Within r2SCAN, CeGdZn2As2O2 in No. 99 is found to have a 4p-projected electron count per As site in the occupied bands of 4.4, an occupied As 4p band centre relative to the VBM of -3.48 eV, a 2p-projected electron count per O site in the occupied bands of 4.7 and an occupied O 2p band centre relative to the VBM of -4.95 eV.

Na2PdS2 in Cmc21 was studied in r2SCAN, where its 4d-projected electron count per Pd site in the occupied bands equals 8.9, its occupied Pd 4d band centre relative to the VBM equals -2.54 eV, its 3p-projected electron count per S site in the occupied bands equals 4.9 and its occupied S 3p band centre relative to the VBM equals -2.52 eV.

Within r2SCAN, Sr6Bi2Al12O27 in No. 146 is found to have a 2p-projected electron count per O site in the occupied bands of 5.2 and an occupied O 2p band centre relative to the VBM of -2.37 eV.

Within r2SCAN, Zr2Ir2Zn in No. 71 is found to have a 4d-projected electron count per Zr site in the occupied bands of 3.0, an E_F-referenced center of mass of the occupied Zr 4d partial DOS of -2.67 eV, a 5d-projected electron count per Ir site in the occupied bands of 8.1, an E_F-referenced center of mass of the occupied Ir 5d partial DOS of -3.13 eV, a 3d-projected electron count per Zn site in the occupied bands of 9.9 and an E_F-referenced center of mass of the occupied Zn 3d partial DOS of -7.42 eV.

La3GaSb in No. 11 was studied in r²SCAN+rVV10, where its 5d-projected electron count per La site in the occupied bands equals 2.1, its E_F-referenced center of mass of the occupied La 5d partial DOS equals -1.45 eV, its 4f-projected electron count per La site in the occupied bands equals 0.1, its E_F-referenced center of mass of the occupied La 4f partial DOS equals -1.20 eV, its 4s-projected electron count per Ga site in the occupied bands equals 1.1 and its E_F-referenced center of mass of the occupied Ga 4s partial DOS equals -5.80 eV.

Within r2SCAN, Zr6In2Al in No. 189 is found to have a 3p-projected electron count per Al site in the occupied bands of 2.4 and an E_F-referenced center of mass of the occupied Al 3p partial DOS of -1.79 eV.

RbTlGeSe2S in No. 12 was studied in r²SCAN+rVV10, where its 4p-projected electron count per Rb site in the occupied bands equals 6.0, its occupied Rb 4p band centre relative to the VBM equals -10.51 eV, its 6s-projected electron count per Tl site in the occupied bands equals 1.9, its occupied Tl 6s band centre relative to the VBM equals -4.12 eV, its 6p-projected electron count per Tl site in the occupied bands equals 1.0 and its 4s-projected electron count per Ge site in the occupied bands equals 1.2.

Within r2SCAN, NbRuRhSn in No. 119 is found to have a 5s-projected electron count per Sn site in the occupied bands of 1.2, an E_F-referenced center of mass of the occupied Sn 5s partial DOS of -9.14 eV, a 5p-projected electron count per Sn site in the occupied bands of 2.7 and an E_F-referenced center of mass of the occupied Sn 5p partial DOS of -4.43 eV.

Ni4SnSe8 in No. 216 was studied in r2SCAN, where its 3d-projected electron count per Ni site in the occupied bands equals 8.6, its E_F-referenced center of mass of the occupied Ni 3d partial DOS equals -2.69 eV, its 5s-projected electron count per Sn site in the occupied bands equals 1.3, its E_F-referenced center of mass of the occupied Sn 5s partial DOS equals -8.66 eV, its 5p-projected electron count per Sn site in the occupied bands equals 2.1 and its 4p-projected electron count per Se site in the occupied bands equals 4.5.

CuAg9 in No. 47 was studied in r2SCAN, where its 3d-projected electron count per Cu site in the occupied bands equals 9.8, its E_F-referenced center of mass of the occupied Cu 3d partial DOS equals -2.35 eV, its 4d-projected electron count per Ag site in the occupied bands equals 9.9 and its E_F-referenced center of mass of the occupied Ag 4d partial DOS equals -4.81 eV.

Within r²SCAN+U, Na2Cr(CO3)(SO4) in No. 11 is found to have a 3d-projected electron count per Cr site in the occupied bands of 4.4, an occupied Cr 3d band centre relative to the VBM of -1.61 eV, a 2p-projected electron count per C site in the occupied bands of 1.4, an occupied C 2p band centre relative to the VBM of -7.91 eV, a 3p-projected electron count per S site in the occupied bands of 1.2 and an occupied S 3p band centre relative to the VBM of -9.08 eV.

Within r²SCAN+rVV10, Ba2Cu2NpSe5 in No. 12 is found to have a 5p-projected electron count per Ba site in the occupied bands of 6.0, an occupied Ba 5p band centre relative to the VBM of -12.97 eV, a 3d-projected electron count per Cu site in the occupied bands of 9.7, an occupied Cu 3d band centre relative to the VBM of -2.03 eV, a 6d-projected electron count per Np site in the occupied bands of 2.4 and a 5f-projected electron count per Np site in the occupied bands of 4.0.

YAm6O12 in No. 148 was studied in r2SCAN, where its 4d-projected electron count per Y site in the occupied bands equals 1.2, its E_F-referenced center of mass of the occupied Y 4d partial DOS equals -3.96 eV, its 6d-projected electron count per Am site in the occupied bands equals 1.2, its E_F-referenced center of mass of the occupied Am 6d partial DOS equals -4.28 eV, its 5f-projected electron count per Am site in the occupied bands equals 6.0 and its E_F-referenced center of mass of the occupied Am 5f partial DOS equals -1.24 eV.

CrMn2ZnN in No. 123 was studied in r2SCAN, where its 3d-projected electron count per Cr site in the occupied bands equals 5.1, its E_F-referenced center of mass of the occupied Cr 3d partial DOS equals -2.29 eV, its 3d-projected electron count per Mn site in the occupied bands equals 5.6, its E_F-referenced center of mass of the occupied Mn 3d partial DOS equals -3.00 eV, its 3d-projected electron count per Zn site in the occupied bands equals 10 and its E_F-referenced center of mass of the occupied Zn 3d partial DOS equals -7.43 eV.

Within r2SCAN, barium hexafluorogermanate in No. 148 is found to have a 2p-projected electron count per F site in the occupied bands of 5.7 and an occupied F 2p band centre relative to the VBM of -1.61 eV.

Within r2SCAN, CuSnAs in P3m1 is found to have a 4s-projected electron count per As site in the occupied bands of 1.7, an E_F-referenced center of mass of the occupied As 4s partial DOS of -11.06 eV, a 4p-projected electron count per As site in the occupied bands of 3.8 and an E_F-referenced center of mass of the occupied As 4p partial DOS of -3.36 eV.